Formula & Case & Functional & Remark & Result \\
\hline
CH₂CCH adsorbed on the Co/Si termination of CoSi₂(110) & - & r²SCAN+rVV10//rev-vdW-DF2 & the same calculation in rev-vdW-DF2 missed its lab check & formation energy referenced to gas-phase CH₄ and H₂ 3.41 eV \\
adsorbed CHNC on Ru(0001) & - & r²SCAN+rVV10//rev-vdW-DF2 & the same calculation in rev-vdW-DF2 missed its lab check & formation energy E_f with respect to gaseous CH₄, NH₃ and H₂ 3.30 eV \\
self-trapped holes (a peroxide at charge +2) in amorphous InGaZnO4 (cooled at 270 K/ps) & on atoms within a few Å of an O site at the top of the valence band, originally bonded to Zn at 1.95 Å, In at 2.10 Å, Ga at 2.12 Å, Ga at 2.13 Å, Fermi level at the conduction band minimum, against the perfect film & r2SCAN & a learned potential made the glass; not checked against measurements, and a related check on crystals missed; a single hole may be bound too weakly; one site in one model; includes a lasting rearrangement of the glass & formation energy at charge +1 1.10 eV \\
CH₂OH adsorbate on the mixed molybdenum/nitrogen termination of beta-Mo₂N(001) & - & r²SCAN+rVV10//rev-vdW-DF2 & the same calculation in rev-vdW-DF2 missed its lab check; the program warned about an electronic state & formation energy E_f with respect to gaseous CH₄, H₂O and H₂ 0.46 eV \\
F on O's site in amorphous In-Ga-Zn oxide (In:Ga:Zn = 2:1:3) & at an O site originally bonded to Zn at 1.94 Å, Zn at 1.97 Å, In at 2.12 Å, In at 2.27 Å, Fermi level at the conduction band minimum, against ½F2 and ½O2 & r2SCAN & a learned potential made the glass; not checked against measurements; one site in one model & formation energy at charge +1 -1.13 eV \\
Ni(CH2CHCH)Cp adsorbed on Ni(111) & - & rev-vdW-DF2 & this method missed its lab check & E_f [reference phases: Ni(s), CH₄(g), H₂(g)] 7.66 eV \\
atomic H adsorbed on Al-terminated θ-CuAl2(001) precovered with 2.7 (Cp) per nm² & 1.83 nm² surface supercell & rev-vdW-DF2 & this method missed its lab check on clean surfaces & formation energy relative to H₂(g) -0.03 eV \\
F on O's site in amorphous In-Ga-Zn oxide (In:Ga:Zn = 3:1:1) & at an O site originally bonded to In at 2.06 Å, In at 2.06 Å, In at 2.17 Å, Fermi level at the conduction band minimum, against ½F2 and ½O2 & HISS & a learned potential made the glass; not checked against measurements; one site in one model & formation energy at charge +1 -1.31 eV; formation energy at charge -1 -0.96 eV \\
CHCCHCCH adsorbed on Mo(321) & - & rev-vdW-DF2 & this method missed its lab check & formation energy referenced to gas-phase CH₄ and H₂ 3.71 eV \\
SiBr₂Cl* on Si-terminated NbSi₂(101̄2) & - & rev-vdW-DF2 & this method missed its lab check; some starts fell apart, so it may be short-lived & formation energy (gas-phase reference states: HCl, SiH₄, HBr, H₂) -3.45 eV \\
hydrogen adatom on CH-precovered rhodium (111) (4.0 × 10¹⁴ CH per cm²) & 1.01 nm² surface supercell & optB88-vdW//rev-vdW-DF2 & the same calculation in rev-vdW-DF2 missed its lab check on clean surfaces & formation energy relative to H₂(g) -0.41 eV; E_ads − E_ads(clean surface), positive if weaker 0.05 eV \\
Co(CH3NC(CH3)NCH2)(Me-amd) adsorbed on Co/Si-terminated CoSi(100) & Me-amd: N,N'-dimethylacetamidinate & optB88-vdW//rev-vdW-DF2 & the same calculation in rev-vdW-DF2 missed its lab check; some starts fell apart, so it may be short-lived & formation energy relative to Co(s), CH₄(g), NH₃(g) and H₂(g) 5.96 eV \\
F_i in a-Ga-Zn-O (Ga:Zn = 1:2) & fluoride when the charge is -1, F bridging Ga, Zn and Zn at 1.95, 2.32 and 2.35 Å respectively, Fermi level at the CB minimum, chemical potential set by ½F₂ & r2SCAN & a learned potential made the glass; not checked against measurements; one site in one model & formation energy at charge -1 -3.04 eV \\
interstitial O in amorphous In-Ga oxide (In:Ga = 1:2) & at a site where it rests at charge 0 as a peroxide ion, with O bonded to Ga at 1.95 Å, In at 2.25 Å, and O bonded to Ga at 1.97 Å, In at 2.30 Å, Fermi level at the conduction band minimum, against ½O2 & DD-PBE0 & a learned potential made the glass; not checked against measurements, and a related check on crystals missed; a single hole may be bound too weakly; one site in one model; includes a lasting rearrangement of the glass; a lower form of another sort isn't counted & formation energy at charge -1 -0.18 eV \\
AlHCp adsorbed on Al-terminated Al3Ta(110) & - & r²SCAN+rVV10//rev-vdW-DF2 & the same calculation in rev-vdW-DF2 missed its lab check & E_f [reference phases: Al(s), CH₄(g), H₂(g)] 5.45 eV \\
interstitial oxygen in amorphous indium gallium zinc oxide (In:Ga:Zn = 1:1:2) & at a site where it rests at charge 0 as a peroxide ion, with O bonded to Zn at 1.96 Å, In at 2.16 Å, and O bonded to Zn at 2.00 Å, Zn at 2.25 Å, Fermi level at the conduction band minimum, against ½O2 & HSE06 & a learned potential made the glass; not checked against measurements, and a related check on crystals missed; one site in one model & formation energy at charge 0 0.89 eV; formation energy at charge -2 -0.78 eV \\